DFT results

Within DFT (r2SCAN), L10 AuCu (No. 123) (uniaxial strain ε = -2.4% along [001]) (remark: without LO-TO splitting) is found to have a highest optical phonon frequency at Γ of 193 cm-1. Within revTPSS, In₄Ni₄BiSb₃ (No. 215) is found to have an average DOS within approximately ±0.4 eV of the Fermi level of 0.432 states/eV per atom.